r2SCAN+rVV10 with HSE06 band edges predicts that a R-3m PtCoO₂(11-20)/Cmc2₁ Si₂N₂O(010) stack, fit 2 (remark: this method failed a lab check: a barrier's change between two metals on one substrate) has an n-type Schottky barrier of 4.66 eV and a p-type Schottky barrier of 1.99 eV. r2SCAN+rVV10 with HSE06 band edges gives a Fm-3m Al(100)/F-43m TaRuSb(100) stack (remark: this method failed a lab check: a barrier's change between two metals on one substrate) an n-type Schottky barrier of 0.375 eV and a p-type Schottky barrier of 0.871 eV. r2SCAN+rVV10 with HSE06 band edges predicts that Hf(0001) in contact with tetragonal zirconia-structured HfO₂(101) has an n-type Schottky barrier of 1.38 eV. Measurements on Hf on HfO2 find a Schottky barrier for electrons of 2.15 eV (passive or anodic film on its parent metal, in electrolyte, internal photoemission). r2SCAN+rVV10 with HSE06 band edges gives a Pnma NiSi(001)/P-4m2 InGaP₂(100) [zincblende (110)] stack (remark: this method failed a lab check: a barrier's change between two metals on one substrate) an n-type Schottky barrier of 1.10 eV and a p-type Schottky barrier of 0.682 eV. r2SCAN+rVV10 with HSE06 band edges gives a P4/mmm SrNb₄O₆(001)/P-3m1 Nd₂O₂S(0001) stack (remark: this method failed a lab check: a barrier's change between two metals on one substrate; 4f levels left out) an n-type Schottky barrier of 0.834 eV and a p-type Schottky barrier of 3.06 eV. r2SCAN+rVV10 with HSE06 band edges gives a Fm-3m ZrN(100)/Pbam Ca₂SnO₄(101) stack (remark: this method failed a lab check: a barrier's change between two metals on one substrate) an n-type Schottky barrier of 0.909 eV and a p-type Schottky barrier of 3.57 eV. r2SCAN+rVV10 with HSE06 band edges gives an I4/mmm Mn₂Au(001)/Pnma BaBr₂(100) stack, fit 2 (remark: this method failed a lab check: a barrier's change between two metals on one substrate) an n-type Schottky barrier of 1.95 eV and a p-type Schottky barrier of 3.24 eV. r2SCAN+rVV10 with HSE06 band edges predicts that a Fm-3m Pt(100)/Fm-3m MnO(100) stack (remark: this method failed a lab check: a barrier's change between two metals on one substrate) has an n-type Schottky barrier of 1.21 eV and a p-type Schottky barrier of 1.80 eV. r2SCAN+rVV10 with HSE06 band edges gives monolayer PdSe2 on Sn(101) (remark: this method failed a lab check: a barrier's change between two contacts, against spectra) an n-type Schottky barrier of 0.660 eV and a p-type Schottky barrier of 1.58 eV. r2SCAN+rVV10 with HSE06 band edges gives Fm-3m Pd(111) on P6322 BaAl2O4(0001) (remark: this method failed a lab check: a barrier's change between two metals on one substrate) an n-type Schottky barrier of 2.81 eV and a p-type Schottky barrier of 2.83 eV. r2SCAN+rVV10 with HSE06 band edges predicts that a Pnma Co₂Si(100)/P2₁/m HfSe₃(10-1) stack, fit 3 (remark: this method failed a lab check: a barrier's change between two metals on one substrate) has an n-type Schottky barrier of 0.770 eV and a p-type Schottky barrier of 0.0566 eV. r2SCAN+rVV10 with HSE06 band edges predicts that an I4/mmm NbGa₃(101)/R-3c MgCO₃(10-14) stack (remark: this method failed a lab check: a barrier's change between two metals on one substrate) has an n-type Schottky barrier of 2.38 eV and a p-type Schottky barrier of 4.77 eV. r2SCAN+rVV10 with HSE06 band edges gives P-3m1 ZrTe2(0001) on P4mm BaTiO3(100) (remark: this method failed a lab check: a barrier's change between two metals on one substrate) an n-type Schottky barrier of 2.63 eV and a p-type Schottky barrier of 0.651 eV. r2SCAN+rVV10 with HSE06 band edges predicts that a Pm-3m ZrRh₃(110)/I-42d CuInS₂(110) stack (remark: this method failed a lab check: a barrier's change between two metals on one substrate) has an n-type Schottky barrier of 0.0871 eV and a p-type Schottky barrier of 1.10 eV. r2SCAN+rVV10 with HSE06 band edges gives I4/m Ti5Te4(100) on P2/c MgWO4(110) (remark: this method failed a lab check: a barrier's change between two metals on one substrate) an n-type Schottky barrier of 0.363 eV and a p-type Schottky barrier of 4.45 eV. r2SCAN+rVV10 with HSE06 band edges predicts that a Pm-3n Nb₃Pt(110)/Ima2 Ca₂Al₂O₅(010) stack (remark: this method failed a lab check: a barrier's change between two metals on one substrate) has an n-type Schottky barrier of 1.12 eV and a p-type Schottky barrier of 4.17 eV.